Calculated properties

Compound, Case, Functional, Remark, Smallest bonded Ru–Ru distance [Å], Maximum Ru–Ru bond length [Å], Surface–adsorbate Ru–Mo bond length [Å]
adsorbate-free Ru (0001) facet, "surface Ru atom (bonded to 9 Ru, and to Mo of the adsorbate; level with the adsorbate-free surface's top heavy atom; one of 2 alike) beside intact adsorbed Mo(C6H6)2, coverage 0.99 × 10¹⁴ cm⁻²", r2SCAN+rVV10, "partly dissociated, with a bond stretched by over 18%; at best metastable, as a reacted form is lower", 2.59, 2.87, 2.53